{"formula": "PtNiAl3", "sg": "#156", "case": "Mn incorporated on the Ni sublattice, sublattice concentration 1/6", "xc": "SevenNet-0 (machine-learned potential)", "substitution energy [eV]": 0.95}
{"formula": "Pd6Ge2Si", "sg": "#143", "case": "Al incorporated on the Ge sublattice (9-fold site), sublattice concentration 1/6", "xc": "DFT (r2SCAN)", "remark": "doubtful: it includes the strain energy of another functional's geometry", "substitution energy [eV]": -0.72}
{"formula": "NbPt2Si3", "sg": "Pmc21", "case": "Ti substituting for Nb, 1 in 4", "xc": "SevenNet-l3i5 (machine-learned potential)", "substitution energy [eV]": -0.28}
{"formula": "HfTa2C3", "sg": "#71", "case": "Si incorporated on the C sublattice (site 1 of 2), -1.5% equibiaxial strain in (001) ∥ cubic {110}, replacing 1 in every 15", "xc": "DFT (LDA)", "substitution energy [eV]": 4.06}
{"formula": "Al2SbAs", "sg": "#115", "case": "Pb incorporated on the Al sublattice, sublattice concentration 1/16", "xc": "DFT (PBE)", "substitution energy [eV]": 1.45}
{"formula": "TaW2MoN4", "sg": "#164", "case": "Bi incorporated on the Ta sublattice, sublattice concentration 1/4", "xc": "DFT (r2SCAN)", "substitution energy [eV]": 6.45}
{"formula": "ilmenite-type ZnSnO3", "sg": "#148", "case": "Bi incorporated on the Sn sublattice, sublattice concentration 1/8", "xc": "DFT (PBEsol)", "substitution energy [eV]": 2.63}
{"formula": "Cd2ZnS3", "sg": "#156", "case": "Al incorporated on the Zn sublattice, sublattice concentration 1/4", "xc": "PET-OMat-S+D3(BJ) (machine-learned potential)", "substitution energy [eV]": 0.04}
{"formula": "Au5Cd8", "sg": "#217", "case": "Ga incorporated on the Au sublattice (13-fold site), sublattice concentration 1/10", "xc": "PET-OMAD-S (machine-learned potential)", "substitution energy [eV]": 0.51}
{"formula": "ZnO", "sg": "#216", "case": "Ga incorporated on the Zn sublattice, sublattice concentration 1/16", "xc": "PET-OMAD-S (machine-learned potential)", "substitution energy [eV]": -0.46}
{"formula": "Co", "sg": "#225", "case": "substitutional Au, sublattice concentration 1/27", "xc": "DFT (PBE)", "substitution energy [eV]": 0.74}
{"formula": "Ge3Si2C", "sg": "P3m1", "case": "Ga substituting for Si (next to 4 Ge), 1 in 8", "xc": "DFT (PBEsol)", "substitution energy [eV]": 0.19}
{"formula": "NbMoPt4Si6", "sg": "#6", "case": "Co incorporated on the Pt sublattice (site 3 of 4), sublattice concentration 1/8", "xc": "DFT (PBE)", "remark": "doubtful: it includes the strain energy of another functional's geometry", "substitution energy [eV]": 1.04}
{"formula": "WMoSe3Te", "sg": "#156", "case": "Sb incorporated on the Te sublattice (next to 3 Mo), sublattice concentration 1/6", "xc": "PBE+D3(BJ)", "substitution energy [eV]": 1.05}
{"formula": "HfTa3C4", "sg": "#221", "case": "P incorporated on the C sublattice (next to 2 Hf and 4 Ta), sublattice concentration 1/16", "xc": "r2SCAN+D3(BJ)-ATM", "remark": "doubtful", "substitution energy [eV]": 1.80}
{"formula": "Li6CdZn", "sg": "#166", "case": "Mn incorporated on the Li sublattice (next to 1 Cd, 10 Li and 3 Zn), sublattice concentration 1/24", "xc": "PET-OMat-S (machine-learned potential)", "substitution energy [eV]": 0.74}